Calculated properties

[r2SCAN meta-GGA] Mg6Te5S [P31m]: electron band mass = 0.22 mₑ